Calculated properties

At the r2SCAN level, an O atom (bonded to 1 In, 1 Ga and 1 Zn; to 1 In, 1 Ga and 2 Zn without the defect; 3.19 Å from the defect) at an O vacancy (charge +2; the missing O was bonded to 2 In and 1 Ga; nearest metals Ga at 2.2 Å, In at 2.3 Å, In at 2.4 Å, Zn at 3.0 Å and In at 3.0 Å) in amorphous In-Ga-Zn oxide (In:Ga:Zn = 4:1:1) (remark: such values missed their lab check; a learned potential made the glass; includes a lasting rearrangement of the glass) shows a C_Q (e²qQ/h) of ¹⁷O of 4.59 MHz and a quadrupolar asymmetry parameter ηQ of 0.15. According to r2SCAN+rVV10 on rev-vdW-DF2 geometries, an ordered monolayer of the carboxylic acid C13H26O2 (R-COOH → RCOO* + ½ H2, R = dodecyl) on bare Ru(10-10) (3.49 molecules per nm², 2 per cell) (remark: this kind of calculation missed its lab check; such changes were mostly too negative) has a change in work function after coating (Δφ) of -1.21 eV. According to HSE06, a Si vacancy near the SiO2/Si0.75Ge0.25(001) interface (Si0.75Ge0.25 strained to Si) (3.5 angstroms inside the Si0.75Ge0.25 from interface 1, at a site with 1 Ge and 3 Si bonds) (remark: one site in one model; a nearby site is lower; a lower state of another sort isn't counted; includes a wider rearrangement of the stack; not converged with the cell's size; this method missed its lab check) has a spacing of the (q/q−1) and (q+1/q) charge transition levels, U_eff = ε(q/q−1) − ε(q+1/q), at q = 0 of 0.81 eV and a spacing of the (q/q−1) and (q+1/q) charge transition levels, U_eff = ε(q/q−1) − ε(q+1/q), at q = -1 of 0.32 eV. At the PBEsol level, the step along [-12-10] (that of faces tilted towards (0001)) on the (10-11) surface of Co [P63/mmc] (unreconstructed, terrace ending in a close pair of planes, one layer high, from the vicinal (30-34) surface with terraces 14.5 Å wide, lowest-energy edge termination in PBEsol, whose least coordinated atom is Co with 7 neighbours) shows a decrease in step formation energy per step period upon structural relaxation of 44 meV, a number of extra broken bonds per step period relative to the terraces (2.92 Å cutoff) of 1.44, a period along the step edge of 2.45 Å and a step height h of 1.87 Å. At the r2SCAN level, vanadium on the Si site adjacent to Cl on the C site in 4H-SiC (most favourable atomic arrangement for each defect charge) (remark: not checked against measurements) shows a lowest principal elastic dipole moment at charge +2 and EF = Ev (positive sign: defect expands the lattice) of 4.5 eV, a median eigenvalue of Pij for q = +2 and EF = Ev (positive = lattice expansion) of 27.1 eV and a largest principal value of the elastic dipole tensor in charge state +2 with the Fermi level at the VBM (positive for lattice expansion) of 27.1 eV. According to LC-ωPBE-D3(BJ)/SMD//B3LYP-D4, the reaction of Ti(OH)3-NHTi(OH)3 (a model cluster for the oxidized titanium nitride surface) with H2O2 in water that breaks the Ti–N bond without O–O cleavage (pathway with the entering group first bound to the metal, at 1 M etchant with 3 more explicit waters) (remark: this method missed its lab check; the metal has fewer neighbors than in many solids, so may react far more easily than its film; the metal may hold too few waters; ωB97M-V's barriers on metals are below measured ones; forms with a further bridge, which can be much lower, were left out) has a free energy of activation ΔG_act (25 °C, max. rise from reactants or any prior minimum) of 35.6 kJ mol⁻¹ and a common logarithm of the transition-state theory (TST) rate per bond per second in 1 molar etchant at 25 °C of 6.6. According to ωB97X-D3(BJ), gaseous Ge(Me-amd)2⁻ (doublet, rearranged, anion of: bis(N,N'-dimethylacetamidinato)germanium) (remark: the ion is at best metastable) has a minimum Ge-N distance of 1.959 Å. According to r2SCAN, the Sr(Hf)-C(O) associate in HfO2 [Pca21] (most favourable atomic arrangement for each defect charge) (remark: not checked against measurements) has a lowest eigenvalue of the elastic dipole tensor in charge state 0 (positive for lattice expansion) of 13.7 eV, an intermediate eigenvalue of the elastic dipole tensor in charge state 0 (positive for lattice expansion) of 19.0 eV and a largest principal value of the elastic dipole tensor in charge state 0 (positive for lattice expansion) of 27.6 eV. At the r2SCAN level, a Ga vacancy with added H near the interface of Si3N4 on the polar faces of Al0.25Ga0.75N (3.2 Å into the Al0.25Ga0.75N from interface 1, the metal face, (0001), of Al0.25Ga0.75N against Si3N4) (remark: one site in one model; a metastable level in HSE06; the defect moves or rebonds away from this site; includes a wider rearrangement of the stack; the same calculation in HSE06 missed its lab check) shows a +4/+3 CTL relative to the Al0.25Ga0.75N VBM of 0.19 eV and a +3/+2 CTL relative to the Al0.25Ga0.75N VBM of 0.07 eV. According to HSE06, Be on B's site next to a vacancy of N in BN [F-43m] (charge -1, spin 1/2, about Cs symmetry, nucleus: B with 3 N at 1.54 to 1.62 Å, 2.67 Å from the atom with the most spin, mean of 2 alike) has a boron-11 quadrupole coupling constant (QCC) of -0.54 MHz, an electric field gradient asymmetry parameter of 0.54, a site spin magnetisation (Voronoi-cell integration) of 0.100 electrons, a s contribution to the site's PAW-sphere spin magnetisation of 0.014 electrons and a spin-up minus spin-down p occupation in the atom's PAW sphere of 0.042 electrons. According to PBEsol at r2SCAN's lattice, Mg on Al's site in alpha-Al2O3 [R-3c] (charge -1, C3 symmetry, atom: the defect's Mg, with 6 O as neighbours) has an Einstein frequency along the stiffest axis (all other atoms fixed) of 447 cm^-1. At the ωB97X-D3(BJ) level, the reactant complex of the gas-phase ligand exchange Ru(EtCp)(dmpd) + AlCl3 → Ru(EtCp)Cl + Al(dmpd)Cl2 (singlet; dmpd: 2,4-dimethylpentadienyl) shows a r(Ru–C) of the scissile bond of 2.15 Å, a Mayer bond order of the Ru–C bond broken in the reaction of 2.91, a r(Al–Cl) of the scissile bond of 2.16 Å, a Mayer bond order of the Al–Cl bond broken in the reaction of 1.03, a Ru-Cl internuclear distance for the bond formed in going from reactants to products of 3.79 Å and a Mayer bond order of the Ru–Cl bond formed in the reaction of 0.03. According to DD-r2SCAN, In on Si's site next to Se on Si's site in diamond cubic Si [Fd-3m] (in its lowest form at each charge) has a relaxation volume ΔV_rel of the 0 charge state of 15.3 Å3, a biaxial strain coefficient of the formation energy, (001) plane, tensile strain positive, charge state q = 0 of -120 meV/%, a lowest slope of formation energy vs. tensile strain among defect orientations, uniaxial stress along [110], charge 0 of -77 meV/% and a strain derivative of the defect formation energy for uniaxial stress along [110] (tensile strain positive), charge state 0, maximum over defect orientations of -35 meV/%. According to LAK + Landauer transport, the (32-53) twin grain boundary in WC-structured TaN (remark: the same calculation in r2SCAN missed its lab check on pure metals' clean boundaries; a lower structure may exist; sensitive to the cell, as the crystal has few channels) has a resistance-area product of 41.0 fΩ m², an average electron reflection coefficient of 52.1 % and a Landauer conductance per unit cross-sectional area of 0.01271 ×10¹⁵ S/m². At the HSE06 level, the V(O)-Si(Zr) associate in m-ZrO2 (charge -1, spin 1/2, on the O site with 3 Zr at a mean 2.09 Å, about C1 symmetry, nucleus: Zr with 6 O at 2.03 to 2.31 Å and 1 Si at 2.77 Å, 2.77 Å from the atom with the most spin) shows a f-orbital spin population in the atom's PAW sphere of 0.001 electrons. According to r2SCAN, an O atom (bonded to 2 Ga and 1 Zn; 3.81 Å from the defect) (the lower in coupling of 2 such) at an O vacancy with one H 3.8 Å away (charge -1; as H on metal; the missing O was bonded to 3 Ga; the metals nearest to the vacant site are Ga at 1.4 Å, In at 2.1 Å, Zn at 2.4 Å, Ga at 3.3 Å and Ga at 3.4 Å) in amorphous InGaZnO_x (In/Ga/Zn molar ratio 1/3/2) (remark: such values missed their lab check; a learned potential made the glass; metals trap two of the electrons, and in HSE06 such forms are almost never as stable as charge +1) has a C_Q (e²qQ/h) of ¹⁷O of -6.20 MHz and a quadrupolar asymmetry parameter ηQ of 0.69.